{"compound": "SrCuO", "space_group": "P-6m2, No. 187", "method": "r2SCAN meta-GGA", "density [g/cm³]": 4.85, "energy above competing phases [meV/atom]": 366, "cohesive energy [eV/atom]": 4.46, "states at Fermi level [per eV per atom]": 0.08}